Computed values

Within rev-vdW-DF2, the reaction H2* → 2 H* on Al/Rh-terminated RhAl(110) precovered with 6.9 Cl per nm² (1.01 nm² cell) is found to have a H-H distance in the transition state (breaking bond) of 1.27 Å, a magnitude of the transition state's imaginary frequency (rigid slab) of 729 cm-1, a net Bader charge on the adsorbate in the transition state of -0.10 e and a zero-point correction to the forward barrier of -0.07 eV.
the reaction H2* → 2 H* on Si-terminated IrSi(011) (axes b < a < c) precovered with 15.3 Si per nm² (surface cell area 1.57 nm²) was studied in rev-vdW-DF2 (remark: the layer is metastable), where its H-H distance in the transition state (breaking bond) equals 0.90 Å, its magnitude of the transition state's imaginary frequency (rigid slab) equals 469 cm-1, its net Bader charge on the adsorbate in the transition state equals -0.19 e and its zero-point correction to the forward barrier equals 0.00 eV.